{"compound": "LaRuPd2Ga4", "space_group": "No. 166", "method": "DFT-r2SCAN", "bulk modulus [GPa]": 112}
{"compound": "LuPt2Si", "space_group": "No. 62", "method": "DFT-r2SCAN", "bulk modulus [GPa]": 170}
{"compound": "ScGeO", "space_group": "No. 129", "method": "DFT-r2SCAN", "bulk modulus [GPa]": 108}
{"compound": "NbVWMo", "space_group": "F-43m", "method": "DFT-r2SCAN", "bulk modulus [GPa]": 238}
{"compound": "DyNi2B2C", "space_group": "I4/mmm", "method": "DFT-r2SCAN", "bulk modulus [GPa]": 197, "experimental value": "bulk modulus 200 GPa"}
{"compound": "CoAlGe", "space_group": "No. 129", "method": "DFT-r2SCAN", "bulk modulus [GPa]": 133}
{"compound": "Y3RuZn2", "space_group": "No. 65", "method": "DFT-r2SCAN", "bulk modulus [GPa]": 78}
{"compound": "NiIr6Ga5", "space_group": "Immm", "method": "DFT-r2SCAN", "bulk modulus [GPa]": 250}
{"compound": "Y2FeCoSi2", "space_group": "No. 115", "method": "DFT-r2SCAN", "bulk modulus [GPa]": 92}
{"compound": "La4CoCd", "space_group": "No. 216", "method": "DFT-r2SCAN", "bulk modulus [GPa]": 46}
{"compound": "La3Gd5O12", "space_group": "I212121", "method": "DFT-r2SCAN", "bulk modulus [GPa]": 133}
{"compound": "BaPd12Si6", "space_group": "R-3m", "method": "DFT-r2SCAN", "bulk modulus [GPa]": 117}
{"compound": "RhPt3Si4", "space_group": "No. 6", "method": "DFT-r2SCAN", "bulk modulus [GPa]": 201}
{"compound": "Hg2Mo2O7", "space_group": "No. 2", "method": "DFT-r2SCAN", "bulk modulus [GPa]": 45}
{"compound": "Sr2CoRuSi2", "space_group": "No. 115", "method": "r2SCAN+rVV10", "bulk modulus [GPa]": 38}
{"compound": "C25H24AgN8O3P", "space_group": "No. 1", "method": "r2SCAN+rVV10", "bulk modulus [GPa]": 12}
{"compound": "Zr8C3ON4", "space_group": "No. 166", "method": "DFT-r2SCAN", "bulk modulus [GPa]": 243}
{"compound": "β-manganese monoboride", "method": "DFT-r2SCAN", "bulk modulus [GPa]": 272}
{"compound": "Sc5TiNi6", "space_group": "Immm", "method": "DFT-r2SCAN", "bulk modulus [GPa]": 120}
{"compound": "CaZrIr2Al", "space_group": "I-4m2", "method": "DFT-r2SCAN", "bulk modulus [GPa]": 127}
{"compound": "HfTi2Te6", "space_group": "No. 162", "method": "r2SCAN+rVV10", "bulk modulus [GPa]": 30}
{"compound": "MnRhTeO6", "space_group": "No. 163", "method": "r2SCAN+U", "bulk modulus [GPa]": 116}
{"compound": "Rh2TiGe", "space_group": "I4/mmm", "method": "DFT-r2SCAN", "bulk modulus [GPa]": 222}
{"compound": "Zr2CoCuZn", "space_group": "No. 11", "method": "DFT-r2SCAN", "bulk modulus [GPa]": 117}
{"compound": "NbRuPdPt", "space_group": "No. 47", "method": "DFT-r2SCAN", "bulk modulus [GPa]": 263}
{"compound": "CaCu6Al6", "space_group": "No. 71", "method": "DFT-r2SCAN", "bulk modulus [GPa]": 113}
{"compound": "YScNb2Ge2", "space_group": "No. 99", "method": "DFT-r2SCAN", "bulk modulus [GPa]": 112}
{"compound": "TiW7", "space_group": "Im-3m", "method": "DFT-r2SCAN", "bulk modulus [GPa]": 295}
{"compound": "Y3RhIn3Ge2", "space_group": "No. 189", "method": "DFT-r2SCAN", "bulk modulus [GPa]": 90}
{"compound": "Y3RuIn", "space_group": "No. 69", "method": "DFT-r2SCAN", "bulk modulus [GPa]": 64}
{"compound": "HfV3C2As2", "space_group": "P3m1", "method": "DFT-r2SCAN", "bulk modulus [GPa]": 203}
{"compound": "KPrSiS4", "space_group": "No. 4", "method": "r2SCAN+rVV10", "bulk modulus [GPa]": 27}